Simulation summary

## 2H-molybdenum diselenide, Sc_Mo defect
DD-RSH-CAM results
distance from the Sc atom to its nearest neighbour, Se (charge 0): 2.60 Å
displacement of the Sc atom from the lattice site (charge 0): 0.01 Å
distance from the Sc atom to its nearest neighbour, Se (charge -1): 2.59 Å
displacement of the Sc atom from the lattice site (charge -1): 0.01 Å
distance from the Sc atom to its nearest neighbour, Se (charge -2): 2.60 Å
displacement of the Sc atom from the lattice site (charge -2): 0.03 Å

## As2Se3 in C2/m, Sc on As's site, on the 4i site with 6 Se neighbours at a mean 2.68 Å
DD-RSH-CAM results
remark: this charge state isn't settled
distance from the Sc atom to its nearest neighbour, Se (charge 0): 2.65 Å
displacement of the Sc atom from the lattice site (charge 0): 0.13 Å
distance from the Sc atom to its nearest neighbour, Se (charge -2): 2.63 Å
displacement of the Sc atom from the lattice site (charge -2): 0.16 Å